{"formula": "FeSbSe (0 0 1)", "sg": "P21/c", "case": "nonmagnetic calculation", "xc": "r2SCAN+rVV10", "surface energy [J m-2]": 1.26}
{"formula": "Hf4C3", "sg": "R-3m", "case": "nonmagnetic calculation", "xc": "r2SCAN meta-GGA", "average volume per atom [A^3/atom]": 14.2}
{"formula": "KAgTa2Si4O14 (0 1 0)", "sg": "Pc", "xc": "r2SCAN meta-GGA", "surface energy [J m-2]": 1.11}
{"formula": "MgAl6SnSb8", "sg": "P-42m", "xc": "a learned potential, at 300 K with vibrations, on a structure that the potential relaxed and DFT didn't", "MLIP atomic volume at 300 K with phonon contributions [A^3/atom]": 30.07}